First-principles data

Q: What does r2SCAN give for ZnAu6Ag5 (space group C2/m, monoclinic)?
A: The E_f is -0.07 eV per atom.

Task: estimate the r2SCAN result for Fe5Cr (space group Cmmm, orthorhombic).
Answer: E_f 0.07 eV per atom

Task: estimate the r2SCAN result for Ga3Pd2Mg3 (space group Cmcm, orthorhombic).
Answer: E_f -0.47 eV per atom

Q: What does r2SCAN+U give for Co6OF11 (space group Amm2, orthorhombic)?
A: The E_f is -2.22 eV per atom.

Q: What does r2SCAN+rVV10 give for U6Pd4Rb2Se17 (space group P4/mnc, tetragonal)?
A: The E_f is -1.26 eV per atom.

Q: What does r2SCAN give for double perovskite BiYSr2O6?
A: The E_f is -2.67 eV per atom.

Task: estimate the r2SCAN result for AgNiLa2 (space group P2_1/m, monoclinic).
Answer: E_f -0.27 eV per atom

Task: estimate the r2SCAN result for Rh5Nb4Ta (space group P4/mmm, tetragonal).
Answer: E_f -0.46 eV per atom

Q: What does r2SCAN give for Co6TiAs4 (space group P-6m2, hexagonal)?
A: The E_f is -0.22 eV per atom.

Q: What does r2SCAN+rVV10 give for In2As (space group P-3m1, trigonal)?
A: The E_f is -0.17 eV per atom.

Q: What does r2SCAN+rVV10 give for SmTeI (space group Pmmn, orthorhombic)?
A: The E_f is -1.66 eV per atom.

Task: estimate the r2SCAN result for Pt2HfScCa (space group I-4m2, tetragonal).
Answer: E_f -1.01 eV per atom

Q: What does r2SCAN give for Pd5NiMn2 (space group I4/mmm, tetragonal)?
A: The E_f is -0.31 eV per atom.

Q: What does r2SCAN give for NbTbBa2O6 (space group I4/m, tetragonal)?
A: The E_f is -3.39 eV per atom.

Q: What does r2SCAN+U+rVV10 give for NiMgCs2Cl6 (space group P-3m1, trigonal)?
A: The E_f is -1.95 eV per atom.

Task: estimate the r2SCAN result for Zn6Zr5Mg (space group Immm, orthorhombic).
Answer: E_f -0.28 eV per atom